DFT results

When a Si dangling bond (backed by three Si, a centre of the Pb family) with added H near the interface of SiO2-covered Si(110) capped with HfO2 (in the silicon, 0.9 Å away from interface 1 with SiO2, top (110) face) is calculated with r²SCAN (remark: one site in one model; a lower structure may be missing; the same calculation in HSE06 missed its lab check), the binding energy (positive = bound) relative to interstitial H located 6.5 Å into the Si, with the Fermi level at the Si valence band maximum is 1.64 eV, the binding energy Eb vs. H_i located 6.5 Å into the Si (EF at mid-gap of Si, positive = bound) is 2.10 eV and the energy released on capture of an interstitial H atom from 6.5 Å inside the Si (EC − EF = 0 in Si) is 2.09 eV.
When Hf at the Mg position in cubic ordered Mg0.75Cd0.25Te (P-43m) (ordered alloy) is calculated with r²SCAN+rVV10 with HSE06 band edges, the ZPL position for hole capture by a center of charge +1 is 1.50 eV, the relaxation energy E_rel (hole capture, initial charge +1) is 0.27 eV, the mean phonon energy Eph for capture of a hole by the +1 charge state is 22 meV, the S (Huang–Rhys, lower bound) for h⁺ capture at q = +1 is 12.1, the classical hole capture barrier (q = +1) is 1.43 eV and the full width at half maximum of the emission band at room temperature for hole capture at charge +1 is 0.28 eV.
When one Zr atom filling a monovacancy 2.5 Å beneath the Cu(110) surface is calculated with RPBE on rescaled rev-vdW-DF2 geometries (remark: the same calculation in rev-vdW-DF2 missed its lab check on pure metals), the Zr-for-Cu substitution energy vs. solid zirconium and copper is 0.13 eV and the energy change on moving the impurity to this site from an equivalent site 3.7 Å below the surface is -0.31 eV.
We ran rev-vdW-DF2 on CH3NCH on Al-terminated Ni2Al3(10-11) (remark: this method missed its lab check) and found that its E_form (ref. CH4(g), NH3(g), H2(g)) is 0.90 eV.